DFT results

When one impact of a neutral 25 eV Ar atom on initially bare Si(100), with buckled dimers (p(2×2)), after adding 8.5 F per nm² (incident along the normal, on a line that passes 0.78 Å from F 1.4 Å above the top and 0.24 Å from Si 0.1 Å below the top, slab at 0 K, at the moment of the greatest force on the projectile) is calculated with r2SCAN molecular dynamics (remark: one trajectory, not a mean), the instantaneous force on the projectile is 23.7 eV/Å, the r$_{NN}$(projectile–F) is 1.62 angstrom, the depth z of the projectile (z = 0 at the topmost host atom, z > 0 below) is -2.57 angstrom and the projectile kinetic energy E$_k$ is 14.25 eV.